DFT results

- GaN, Ge-Mg pair (Ge(Ga)–Mg(Ga)), charge 0, C1 symmetry, local vibrational mode: the 3rd highest of 4, in a phonon gap: r2SCAN meta-GGA mode kinetic energy fraction on the defect Mg 0.41, fraction of the mode's kinetic energy on a nearby Ga atom (largest contribution among 3 such atoms) 0.09, fractional contribution of a nearby gallium atom to the kinetic energy of the mode (2nd highest of 3 such contributions) 0.08, squared amplitude of the normalised mass-weighted eigenvector on one N atom at a distance of 2.02 Å from the defect Mg 0.04, normalised kinetic energy distribution (KED) weight of the Ga atom contributing 3rd most to the mode out of 3 nearby 0.03, kinetic energy fraction of the mode localized on a Ge atom near the defect 0.02